Computed values

InNiO3 (space group R3c), Co substituting for Ni, 1 in 8 / PBEsol (remark: doubtful: the moment doesn't fit the electron count, so bands are partly filled on this k-mesh) / net spin magnetic moment per cell 6.731 μ_B / maximum site-projected spin moment 0.813 μ_B
Ba2Zn (space group I4/mmm), (110) slab, d_slab = 8.6 Å / LDA / density of states within about 0.2 eV of the Fermi energy 1.041 states/eV per atom
Pd6Cu2Ge (space group C2/m), (100) slab, d_slab = 8.0 Å / r2SCAN+SOC / work function φ 4.6 eV
Nb10Ge7 (space group P-31m), neutral V_Nb defect (site 2 of 3), Ge-rich environment, 34 atoms per supercell / PBEsol / ΔEf 1.1 eV